First-principles data

According to DFT (LDA), aluminium nitride (AlN) (ε_[0001] = -1.6%, uniaxial) has a theoretical direct gap E_g,dir of 4.337 eV. In experiments on unstrained AlN (wurtzite, P63mc), the band gap is 6.2 eV (298 K).
At the DFT-PBEsol level, ordered LiFeP0.25As0.75 (space group Amm2, orthorhombic) shows a theoretical band gap of 0.00 eV.